Simulation summary

amorphous InGaZnO4 with a low mass density of 4.75 g cm⁻³, O atom (neighbours Ga at 1.83 Å (which has 4 O), Zn at 2.00 Å (4 O), In at 2.08 Å (5 O)), melt-quench model no. 1, without defects, 1 eV smearing, energy calibration from the experimental ZnO peak position
functional: r²SCAN with a full core hole
remark: such values missed their lab check; a learned potential made the glass
O K-edge absorption threshold (taken at a cross-section of 0.25 Mb): 531.39 eV
centroid energy of the O K-edge absorption spectrum between 528 and 548 eV: 538.61 eV
energy position of peak 1 of 3 in the O K-edge X-ray absorption near-edge structure: 534.9 eV
photon energy of O K-edge absorption peak 2 of 3: 540.8 eV
position of the 3rd of 3 oxygen K-edge X-ray absorption peaks: 546.4 eV